Computed values

ScSb3S6 (R-3) | r²SCAN+rVV10 | total magnetic moment per atom 0.00 μ_B/atom
TiSn2 (Fddd) | r2SCAN meta-GGA | mass density 7.55 g/cm³ | energy relative to competing phases 69 meV atom⁻¹ | atomisation energy per atom 3.92 eV atom⁻¹ | DOS at EF 0.40 per eV per atom
triclinic Na4SnO4 (1 1 0) surface (P-1, No. 2) | r2SCAN meta-GGA | γ_surf 0.59 J/m²
monoclinic ScO2 (C2/m, No. 12) | an independent-particle absorption spectrum (r²SCAN, shifted to HSE06's gap) | theoretical absorption onset relative to the band gap 0.18 eV | Δn(589 nm) 0.183 | refractive index at a wavelength of 589 nm 2.05
orthorhombic ordered Mg0.5Zn0.5S (Pna21, No. 33), temperature: 300 | HSE06 hybrid DFT | largest principal value of the lattice thermal conductivity tensor at 300 K (HSE06, phonon BTE) 13.48 W/(m·K) | isotopically pure mean κL at 300 K (HSE06, BTE) 13.34 W/(m·K) | four-phonon scattering fraction for heat-carrying phonons at 300 K (BTE, HSE06) 8.0 % | phonon MFP at 50% of cumulative κL at 300 K from the HSE06 Boltzmann transport equation 169.1 nm | phonon thermal conductivity along a at 300 K from the BTE with HSE06 force constants 12.35 W/(m·K) | lattice thermal conductivity along the b axis at 300 K from the Boltzmann transport equation with HSE06 12.86 W/(m·K)
hexagonal Ca3RhN3 (P63/m, No. 176) | r2SCAN meta-GGA | formation energy from the elements -0.74 eV atom⁻¹
Sc2SiTe (Cmcm) | HSE06 hybrid DFT | theoretical E_gap 0.00 eV
cubic PmN (Fm-3m, No. 225) | r2SCAN meta-GGA (remark: 4f moments left out) | total magnetic moment per atom 0.00 μ_B/atom
hexagonal Bi2Ta3S6 (P63/mcm, No. 193) | r²SCAN+rVV10 | G-modulus 28 GPa | elastic modulus 75 GPa
orthorhombic Co2Mn3O8 (Pmn21, No. 31) | r²SCAN, with HSE06's ε∞ | static k value 14.1
La2Sn2O7 (Fd-3m) | HSE06 hybrid DFT | largest principal value of the lattice thermal conductivity tensor at 300 K (HSE06, phonon BTE) 6.53 W/(m·K)
tetragonal Zr4AlGe (I422, No. 97) | r²SCAN, from the optical spectrum | ωp,intra 3.18 eV
tetragonal Sc4ZrN4 (I4/m, No. 87) | r2SCAN meta-GGA | bulk modulus B0 177 GPa
orthorhombic LaNiIn4 (1 0 0) surface (Cmcm, No. 63), spin-paired calculation | r²SCAN+rVV10 | γ_surf 1.08 J/m²
tetragonal FeVSbO6 (P42nm, No. 102) | derived from displacements and Berry phases for the dielectric response (r²SCAN+U) | average frequency of the IR-active modes 194 cm⁻¹
Mg2SnGeAs4 (I-4) | HSE06 hybrid DFT | theoretical E_gap 1.39 eV
monoclinic Sm2AlGe6 (C2/m, No. 12) | r2SCAN meta-GGA | volume per atom 20.7 Å³ per atom
trigonal Eu3Si6O9N4 (P3, No. 143) | r2SCAN meta-GGA | mass density 4.79 g/cm³ | energy relative to competing phases 12 meV atom⁻¹ | atomisation energy per atom 6.19 eV atom⁻¹
Pt3Se4 (R-3m) | the Boltzmann equation for a metal (on r²SCAN's electron-phonon coupling, with PBEsol's spin-orbit correction) | r2SCAN electron mean free path at 300 K, including any spin-orbit correction 7.1 nm | resistivity due to phonon scattering at 300 K, calculated with the r2SCAN functional and any correction for spin-orbit interaction 34.88 micro-ohm cm | ρ(300 K) for 8 nm × 8 nm wire (r2SCAN, SOC-corrected where applicable) 41.5 micro-ohm cm | Drude transport lifetime τtr at T = 300 K 13.2 fs | ratio of worst-direction to best-direction resistivity in r2SCAN, after any SOC correction 5.34 | lowest principal value of ρe-ph at 300 K from r2SCAN with any correction for spin-orbit interaction 25.43 micro-ohm cm
KBaPO4 (Pnma) | r2SCAN meta-GGA | κL along a at 300 K (BTE, r2SCAN) 1.24 W/(m·K) | BTE-calculated b-direction phonon thermal conductivity κph at 300 K in r2SCAN 1.22 W/(m·K) | κL,c(300 K) from DFT (r2SCAN) + phonon BTE 1.08 W/(m·K) | MFP below which phonons contribute 50% of κ_lat at 300 K (r²SCAN, BTE) 8.9 nm | r2SCAN-BTE orientationally averaged lattice thermal conductivity at 300 K in the isotopically pure limit 1.18 W/(m·K) | τ_4ph⁻¹/τ_tot⁻¹ for heat-carrying modes (r2SCAN-BTE, T = 300 K) 17.0 %
orthorhombic Ru5Si3 (Pbam, No. 55) | r2SCAN meta-GGA | Ep,mid/Ep,max of the three principal plasma energies 0.62 | total solar absorptance of a smooth, flat surface 41 % | visible light transmittance of a film 10 nm thick 18 % | plasmonic quality factor −ε1/ε2 at 633 nm 0.00 | reflectance at 633 nm 56 % | difference in %R between polarizations (λ = 633 nm) 5 points
Cu2Nb8O21 (C2/m) | r2SCAN meta-GGA | total magnetic moment per atom 0.00 μ_B/atom
orthorhombic Bi2WO6 (Aea2, No. 41) | r²SCAN with independent particles and HSE06's gap | Abbe number Vd 22.8 | spread in the absorption edge across light polarizations 0.26 eV | high-frequency dielectric constant ε∞ in the independent-particle approximation 5.28 | theoretical maximum solar cell efficiency for a film 500 nm thick 0.2 % | absorption coefficient at 589 nm 0.00 per μm
trigonal FeAs2O6 (P-31m, No. 162) | r2SCAN meta-GGA | formation energy from the elements -1.35 eV atom⁻¹
MnFe4 (Fmmm), (015) surface | r2SCAN meta-GGA | γ_surf 2.06 J/m²
K2MgSiTe4 (I-42m) | HSE06 hybrid DFT | total magnetic moment per atom 0.00 μ_B/atom
orthorhombic Sc3Co2Ge3 (Cmcm, No. 63) | Meep, on r²SCAN | wire-grid extinction ratio (ER) at λ = 365 nm 29.0 dB | optical transmission through the wire-grid polarizer (WGP) at 365 nm 65 %
rhombohedral MgNiGe2O6 (R3, No. 146) | HSE06 hybrid DFT | volume per atom 9.6 Å³ per atom
hexagonal Mg2Ti3O8 (P63mc, No. 186) | r²SCANh | formation energy from the elements -3.25 eV atom⁻¹
rhombohedral ScCr(BO3)2 (R-3, No. 148) | r2SCAN meta-GGA | bulk modulus B0 194 GPa
orthorhombic K2WSe4 (Pnma, No. 62) | Boltzmann equation in r²SCAN+rVV10 | average relative linewidth ⟨Γ/ω⟩ at 300 K from the r2SCAN phonon Boltzmann equation 16.28 %
dolomite-type SrSn(BO3)2 (R-3, No. 148) | r²SCAN with independent particles and HSE06's gap, at 589 nm | birefringence Δn at 589 nm for a photon energy below the direct gap 0.069 | refractive index n at 589 nm (below the direct band gap) 1.72